First-principles data

crystal	symmetry	case	functional	remark	result
Ti4NiC2	Cmcm	-	HISS	-	electronic DOS in a window of about ±0.4 eV centered on the Fermi energy 0.344 states/eV per atom
HfTa4VC4	P2/m	S substituting for C (next to 2 Hf, 3 Ta and 1 V), 1 in 16	SCAN+rVV10	-	electronic DOS in a window of about ±0.4 eV centered on the Fermi energy 0.359 states/eV per atom
Hf2RhNiCu2Al2	No. 115	neutral hafnium-on-rhodium antisite, 32-atom cell	DFT (LDA)	-	electronic DOS in a window of about ±0.4 eV centered on the Fermi energy 0.586 states/eV per atom
Hf3Ti2Ge3	P63/mcm	-	HSEsol	-	electronic DOS in a window of about ±0.4 eV centered on the Fermi energy 0.383 states/eV per atom
BaGa4	No. 139	substitutional strontium impurity at the barium site, 1 in 5	DFT-HSE06	-	electronic DOS in a window of about ±0.4 eV centered on the Fermi energy 0.209 states/eV per atom
LaIrCoO6	P312	neutral O vacancy, 27-atom cell	DFT-HSE06	-	electronic DOS in a window of about ±0.4 eV centered on the Fermi energy 0.040 states/eV per atom; spin polarisation of the electronic states near the Fermi level -84.58 %; total spin magnetic moment of the cell 7 Bohr magnetons; largest atomic spin magnetic moment 1.329 Bohr magnetons
Mg3Y3Au2Al	No. 189	neutral vacancy on the magnesium sublattice, 27-atom cell	WC	-	electronic DOS in a window of about ±0.4 eV centered on the Fermi energy 0.659 states/eV per atom
AgCu2Ga2	No. 127	substitutional zinc impurity at the copper site, 1 in 12	DFT-HSE06	-	electronic DOS in a window of about ±0.4 eV centered on the Fermi energy 0.170 states/eV per atom
Mg2MnNi3	No. 194	-	DFT (LDA)	-	electronic DOS in a window of about ±0.4 eV centered on the Fermi energy 0.676 states/eV per atom; spin polarisation of the electronic states near the Fermi level 11.06 %; largest atomic spin magnetic moment 3.367 Bohr magnetons
TiMo5Ge2	No. 115	neutral vacancy on the molybdenum sublattice (next to 4 Ge, 8 Mo and 2 Ti), 32-atom cell	DFT-PBEsol	-	electronic DOS in a window of about ±0.4 eV centered on the Fermi energy 0.571 states/eV per atom
Ti2MoC2Si	P3m1	-	r²SCAN+rVV10	-	electronic DOS in a window of about ±0.4 eV centered on the Fermi energy 0.389 states/eV per atom
Y7Sc7TeSe13	R3	-	DFT-HSE06	-	electronic DOS in a window of about ±0.4 eV centered on the Fermi energy 0.466 states/eV per atom
MgScAu4Al2	No. 166	neutral gold-on-aluminum antisite, 32-atom cell	DFT-HSE06	-	electronic DOS in a window of about ±0.4 eV centered on the Fermi energy 0.327 states/eV per atom
Ba2CaAu	R3m	neutral Ba interstitial, 28-atom cell	DFT-r2SCAN	doubtful: the cell, or its vacuum, may be too small for this result	electronic DOS in a window of about ±0.4 eV centered on the Fermi energy 1.110 states/eV per atom
Fe11Si	No. 12	substitutional osmium impurity at the iron site (site 1 of 5), 1 in 33	optPBE-vdW	-	electronic DOS in a window of about ±0.4 eV centered on the Fermi energy 0.968 states/eV per atom; spin polarisation of the electronic states near the Fermi level 9.53 %; total spin magnetic moment of the cell 69.93 Bohr magnetons; largest atomic spin magnetic moment 2.368 Bohr magnetons
TiIrGe	No. 187	-	DFT-HSE06	-	electronic DOS in a window of about ±0.4 eV centered on the Fermi energy 0.479 states/eV per atom
WCoNi2	No. 119	-	r²SCAN-L	-	electronic DOS in a window of about ±0.4 eV centered on the Fermi energy 0.791 states/eV per atom
Au6AgBi5In4	No. 69	-	DFT-PBEsol	-	electronic DOS in a window of about ±0.4 eV centered on the Fermi energy 0.377 states/eV per atom; highest zone-center phonon frequency of the computed cell 128.6 cm^-1
ZrCoSi	No. 62	substitutional tantalum impurity at the zirconium site, 1 in 8	BEEF-vdW	-	electronic DOS in a window of about ±0.4 eV centered on the Fermi energy 0.708 states/eV per atom
Y3AsTe2	No. 164	-	DFT-PBEsol	-	electronic DOS in a window of about ±0.4 eV centered on the Fermi energy 0.472 states/eV per atom
BaRhIrSn2	P4/nmm	neutral Sn-on-Rh antisite, 30-atom cell	r²SCAN+SOC	-	electronic DOS in a window of about ±0.4 eV centered on the Fermi energy 0.606 states/eV per atom
La2Ga2Sn	P4/mbm	Al substituting for Sn, 1 in 6	DFT-PBEsol	-	electronic DOS in a window of about ±0.4 eV centered on the Fermi energy 0.633 states/eV per atom
MgZr3Pd12	No. 123	neutral vacancy on the zirconium sublattice (site 2 of 2), 32-atom cell	DFT-PBEsol	-	electronic DOS in a window of about ±0.4 eV centered on the Fermi energy 0.648 states/eV per atom
BaGa2Ge2	No. 63	neutral germanium self-interstitial, 30-atom cell	WC	-	electronic DOS in a window of about ±0.4 eV centered on the Fermi energy 0.260 states/eV per atom